Simulation summary

An In atom (bonded to 5 O; to 6 O without the defect; 2.38 Å from the defect) at an O vacancy (charge +2; the missing O was bonded to 2 In, 1 Ga and 1 Zn; nearest metals Ga at 1.7 Å, Zn at 2.1 Å, In at 2.4 Å, In at 2.5 Å and In at 3.5 Å) in a-InGaZnO (In:Ga:Zn = 2:3:1) was studied in r²SCAN (remark: such values missed their lab check, which had only other elements; a learned potential made the glass; includes a lasting rearrangement of the glass), where its ¹¹⁵In nuclear quadrupole coupling constant (C_Q) equals -303 MHz and its asymmetry parameter of the nuclear quadrupole interaction equals 0.66. an isolated pair of neutral Tc and Ba atoms (lowest electronic state found, spin-unrestricted) was studied in scalar-relativistic r²SCAN, where its mean-square total spin ⟨S²⟩ at a distance of 1.4 Å equals 0.75, its mean-square total spin ⟨S²⟩ at a distance of 1.5 Å equals 0.75, its mean-square total spin ⟨S²⟩ at a distance of 1.6 Å equals 0.75, its mean-square total spin ⟨S²⟩ at a distance of 1.8 Å equals 0.76, its mean-square total spin ⟨S²⟩ at a distance of 2 Å equals 0.76 and its mean-square total spin ⟨S²⟩ at a distance of 2.2 Å equals 3.90. InGaZnO$_{4}$ (R3m) containing 1.4×10²¹ cm⁻³ of Si_In defects (11.1% of In sites) (crystal with separate Ga and Zn layers, neutral dopants in a periodic supercell, undoped r2SCAN lattice parameters, without SOC) was studied in r²SCAN (remark: not checked against measurements), where its number of free electrons donated by each dopant atom equals 1. dimethylaluminum chloride on clean Cu(110) (not dissociated, surface concentration 0.93E14 cm-2) was studied in vdW-DF2 (remark: the same calculation in r2SCAN+rVV10 missed its lab check; counts from the monomer, though the vapour can be largely dimers), where its E$_{ad}$ (negative values indicate attraction to the surface) equals -0.74 eV. GaMe3 adsorbed on amorphous InGaZnO4 with 6.9 OH per nm² (coverage 0.86 per nm², intact) was studied in r²SCAN+rVV10 (remark: one small patch, and a learned potential made the glass; the surface is metastable, as it has a lower form; at best metastable, as a reacted form is lower in r2SCAN+rVV10), where its Bader charge on the adsorbate (net, positive for electron loss) equals -0.03 e and its vacuum level shift upon adsorption equals 0.34 eV. Within r²SCAN+rVV10, a Cl atom (bonded to Zr, and to Mg of the surface; one of 4 alike) of intact adsorbed ZrCl4 on clean MgO(100) surface (adsorbate coverage of 0.71 per nm²) (remark: a bond of the surface opens) is found to have a d(Cl–Zr) of 2.45 Å, an adsorbate–surface Cl–Mg bond length of 2.73 Å and a perpendicular height above the outermost heavy atom of the adsorbate-free substrate of 2.8 Å. Within rev-vdW-DF2, C$_{2}$H$_{5}$* + O* → CH$_{3}$CH* + OH* on Ru(0001) (remark: this method missed its lab check) is found to have a reaction barrier referenced to the separately adsorbed reactants of 1.36 eV. Within rev-vdW-DF2, the reaction Mo(CH3NCH2)(N(CH3)2)* → Mo(N(CH3)2)* + CH3NCH2* on Mo/N-terminated β-Mo2N(001) (remark: the saddle has no imaginary mode on a rigid slab) is found to have a stretched Mo-N bond length in the TS geometry (bond breaking) of 3.27 Å, a total net Bader charge of the adsorbed species in the TS geometry of -0.91 e and a zero-point vibrational energy correction to the forward reaction barrier of -0.05 eV. Within r²SCAN, an O atom (bonded to 2 In and 2 Zn; 3.91 Å from the defect) at an O vacancy holding one H (charge +1; as H on metal; the missing O was bonded to 1 In, 1 Ga and 2 Zn; nearest metals Zn at 1.6 Å, In at 2.0 Å, Ga at 2.5 Å, Zn at 3.1 Å and Zn at 3.3 Å) in amorphous In-Ga-Zn oxide (In:Ga:Zn = 1:1:2) (remark: not checked against measurements; a learned potential made the glass; includes a lasting rearrangement of the glass; without the cell's charged background, about 0.2 eV higher per unit of positive charge; with the core hole its sign may differ) is found to have an initial-state O 1s binding energy relative to the average for oxygen in the defect-free film of 0.21 eV and a defect-induced initial-state shift in the O 1s binding energy of the same atom of 0.07 eV. Within ωB97M-V//r²SCAN+rVV10, the reaction O-[C4H12NSi]* + HfCp(OMe)3 → O-Hf(C5H5)(OMe)2* + [C4H12NSi]OMe (HfCp(OMe)3 = (cyclopentadienyl)trimethoxohafnium) at a full inhibitor layer of bis(dimethylamino)dimethylsilane (bound by SiMe2(NMe2)2 + H* → SiC4H12N* + C2H7N; 2.1 per nm²) on amorphous SiO$_{2}$ with 4.1 OH per 100 Å² of surface (1.45 nm² periodic slab model) (remark: not checked against measurements; one patch of a glass that a learned potential made; the separated products may be too high; the slab has a lower form) is found to have a reaction energy from the separated reactants to the separated products of -0.16 eV. Within r²SCAN+rVV10, Hf(NEtMe)4 adsorbed on a free monolayer of h-BN (not dissociated, surface concentration 0.74E14 cm-2) is found to have a shortest nonbonded H···B distance between adsorbate H and surface B of 2.48 Å and a largest adsorption-induced change in Hf-N bond length of 0.019 Å. Within RPBE on r²SCAN geometries, W-site Li in tetragonal tungsten silicide in #139 (element-rich limits at μ$_{i}$ = μ$_{i}$(pure element) or where a vacancy formation energy reaches zero, other compounds neglected) (remark: not checked against measurements; may not be converged with the cell's size) is found to have a solution energy of Li under W-rich conditions, relative to bulk Li of 2.00 eV and a solution energy of Li under Si-rich conditions, relative to bulk Li of 1.09 eV. Within ωB97M-V/SMD//B3LYP-D4, the aqueous cleavage of the Si-N bond of Si(NH2)3-NHSi(NH2)3 (a cluster model of silicon nitride) by OH⁻ (3 further explicit waters, etchant at 1 mol/L, associative path) (remark: this method missed its lab check; the change with temperature is unreliable; ωB97M-V's Si-N barriers are far below those from measured etch rates) is found to have a Gibbs free energy barrier at 80 °C (largest rise from the reactants or any preceding minimum) of 84.9 kJ/mol and a log10(k$_{Eyring}$/s⁻¹) per bond at 80 °C with 1 mol/L etchant of 0.3. A Ti atom (in Cl3Ti; bonded to 3 Cl, and to 2 O of the surface) of the adsorbed product of the step O-H* + TiCl4 → O-TiCl3* + HCl on (001)-oriented anatase TiO$_{2}$ after surface hydroxylation (4.7 × 10¹⁴ terminal OH groups/cm²) (adsorbate coverage of 0.78 per nm²) was studied in PBEsol ΔSCF on r²SCAN+rVV10 geometries (remark: not checked against measurements; the real surface's full reconstruction is left out; the product may have lower forms; less sure, as electrons probably drifted into a level that the hole pulls down; less sure for a transition metal in a compound), where its Ti 2p3/2 binding energy shift relative to Ti bonded to 4 Cl in gas-phase TiCl$_{4}$ equals -1.62 eV. Be-site B in bromellite (beryllia) (defect charge +1, conc. 1E20 cm-3, w/o free-carrier scattering, directional avg.) was studied in PBEsol (partly with r²SCAN force constants) + T-matrix and Boltzmann transport (remark: the same calculation in r2SCAN missed its lab check on dopants that give free carriers; the defect's scattering is probably a little low), where its phonon thermal conductivity at room temperature with defect-induced force-constant changes but no mass difference equals 273 W/m·K. the W-W contact between bcc (110) faces with interfacial O at 28.2 at/nm² (layers listed bottom to top, close-packed directions aligned) was studied in RPBE (remark: the same calculation in r2SCAN missed its lab check; an idealized interface; a small or negative work is unsure; a lower structure may exist), where its W$_{sep}$,min equals -0.12 J m⁻². the reaction HCOOH* → COOH* + H* on Mo(110) precovered with 5.3 Br per nm² (1.12 nm² cell) was studied in harmonic transition-state theory on rev-vdW-DF2 (remark: this method missed its lab check on clean surfaces' barriers; the barrier may be too high, as the path starts above the reactants' lowest state; the layer rearranges into a higher form than its reference, and a lower one may exist; any barrier to entering the layer is left out), where its log10(reaction probability per collision from the gas) at 300 °C, site blocking by the layer ignored equals 0.0. Within ωB97M-V//ωB97X-D3(BJ), gaseous SnFCl2 (name: dichlorofluorotin) is found to have a Cl 3p character of the orbital vacated on vertical ionization of 34 %, a Sn 5s character of the orbital vacated on vertical ionization of 32 %, a Sn 5p character of the orbital vacated on vertical ionization of 23 %, a F 2p character of the orbital vacated on vertical ionization of 8 %, a contribution from outside the free atoms' occupied shells to the orbital emptied by vertical ionisation of 4 % and an RMS radius of the vertically ionized orbital of 2.0 Å. An N atom (in C5H9N2, which has no bond to the surface; bonded to 3 C; one of 2 alike) of reacted 1,3-dimethylimidazol-2-ylidene (turned into C5H9N2 (with H from the slab, with no bond to the surface)) on Si(100)-(2×1), with one OH and one H on each dimer, and every OH on the same side of the row (coverage 0.85 per nm²) was studied in r²SCAN on r²SCAN+rVV10 geometries (remark: other products may be lower; less sure, as electrons probably drifted into a level that the hole pulls down), where its Bader charge on core-ionised N, counting the hole's positive charge equals -1.21 e and its number of electrons gained by the adsorbate on core-hole formation from Bader analysis, which overestimates the charge transfer equals 0.15. hexagonal SrAlSi (strontium aluminum silicide) in #187 was studied in RPBE + Boltzmann transport with electron-phonon scattering (remark: the same calculation in r2SCAN missed its lab check), where its ρ$_{a}$(295 K), phonon-limited equals 46.8 μΩ cm, its phonon-limited electrical resistivity along c at 295 K equals 123 μΩ cm, its electron-phonon resistivity ρ$_{e}$-ph at 295 K (inverse of the orientationally averaged conductivity) equals 58.9 μΩ cm and its phonon-limited electron mean free path at 295 K, calculated as ρλ divided by the phonon-limited resistivity equals 3.14 nm. Within r²SCAN+rVV10 on rescaled rev-vdW-DF2 geometries, one iodine atom incorporated on the niobium sublattice of NbSi$_{2}$ at 1.2 Å below the silicon-terminated (10-12) face (I displaced from the lattice site after relaxation) (remark: the same calculation in rev-vdW-DF2 missed its lab check on pure metals; a host atom moved far off its site) is found to have an E$_{f}$(I_Nb) vs. HI(g) − 0.5 H$_{2}$(g) and solid Nb of 1.34 eV. Within HSE06 on r²SCAN+rVV10 geometries, the 90° head-to-tail DW on (101) in o-HfO$_{2}$ (Pca2_1) (a twin that exchanges a and c, by the operation (c,-b,a)) (remark: not checked against measurements) is found to have a domain wall energy density of 612.7 mJ/m² and a domain-wall migration barrier for a one-step shift of the whole wall, with O staying in its cation tetrahedron of 67.6 mJ/m². gadolinium- and silicon-doped Pca2_1 Hf$_{0.5}$Zr$_{0.5}$O$_{2}$ with the two dopants on 12.5% and 6.25% of the cation sites respectively and 3.12% of the O sites vacant for charge compensation (fully relaxed, one Hf$_{13}$Zr$_{13}$Gd$_{4}$Si$_{2}$O$_{62}$ SQS, uniform shift-across (SA) switching path through Pbcm, O passing through the cation planes) was studied in LDA (remark: not checked against measurements; a more distorted form of the stress-free polar phase is lower), where its barrier height for polarization switching equals 169.8 meV per formula unit, its total energy change on polarization reversal with the dopant configuration frozen equals 37.9 meV per formula unit and its ferroelectric polarization P$_{s}$ along c, half of the total reversal 2P_s equals 71.9 μC cm⁻². hexagonal ZrRhSn intermetallic in #189 (r2SCAN-relaxed structure) was studied in PBEsol + Boltzmann transport with a constant mean free path (remark: the same calculation in r2SCAN missed its lab check; so anisotropic that a polycrystal's value can lie far from the mean), where its ordinary low-field Hall coefficient R$_{H}$ for B ∥ a at 295 K (negative for electrons) equals 14.0 ×10⁻¹⁰ m³/C, its R$_{H}$ (ordinary, B → 0, B ∥ c, T = 295 K, negative if electron-like) equals 28.5 ×10⁻¹⁰ m³/C and its direction-averaged ordinary low-field Hall coefficient R$_{H}$ at 295 K (negative for electrons) equals 18.8 ×10⁻¹⁰ m³/C.